PBEsol predicts that tetragonal BaO2 (space group I4/mmm) (at 2.5 GPa) has a calculated minimum vertical band gap of 2.084 eV.

GW (G0W0@PBE) gives antifluorite Be2C (+1.5% (001) biaxial strain) a calculated minimum vertical band gap of 4.965 eV.

HSE06 predicts that cubic BaCl2 (at 6 GPa) has a calculated minimum vertical band gap of 6.977 eV.

HSE06 predicts that Ga3As2Sb (space group I-4m2, No. 119) has a calculated minimum vertical band gap of 0.895 eV.

PBEsol predicts that PbFCl-type SrFI has a calculated minimum vertical band gap of 4.331 eV.

LDA predicts that B2AsSb (space group P-4m2, No. 115) (at 4 GPa) has a calculated minimum vertical band gap of 0.870 eV.

r2SCANh gives antifluorite Rb2Te a calculated minimum vertical band gap of 3.081 eV.

LDA predicts that zinc-blende BeS ([111] axis strained by +2.4%, remaining dimensions unchanged) has a calculated minimum vertical band gap of 5.164 eV.